First-principles data

DFT-r2SCAN gives a neutral Sb vacancy in Ba3Sr2Sb3 (P63/mcm) (32-atom cell) a DOS near EF (about ±0.4 eV) of 0.479 states/eV per atom. DFT-PBEsol gives Al_Ga in MnFeNiGa (F-43m, No. 216) (1 in every 8 substituted) a DOS near EF (about ±0.4 eV) of 0.740 states/eV per atom, a DOS spin polarization near EF of 55.26 %, a net spin magnetisation per cell of 32.05 μ_B and a largest single-site spin moment (m_max) of 2.779 μ_B.